crystal & case & method & new H-Ge bond length in the product [Å] \\
\hline
otherwise bare Ge(001)-(2×1) & reaction AsH* → As* + H* (decomposition of an adsorbed fragment; the group's H moves to a surface Ge atom that is two bonds from its site) bridging the two atoms of one dimer (Ge and Ge), periodic surface cell, 2.56 nm² & r2SCAN+rVV10 & 1.53 \\